How well do first-principles methods describe SrAl2 (Imma)?

Density. Calculations give 3.11 g/cm³ with DFT (PBE) and 3.12 g/cm³ with r2SCAN meta-GGA. Experiment gives 3.12 g/cm³ (orthorhombic).